First-principles data

- ordered InTe$_{0.5}$Se$_{0.5}$ in P2/m: sX-LDA calculated VBM–CBM gap 0.6 eV
- NaCuBrI in P3m1, (11$\bar{2}$0) surface, d$_{slab}$ = 8.7 Å: HSE06 calculated VBM–CBM gap 3.4 eV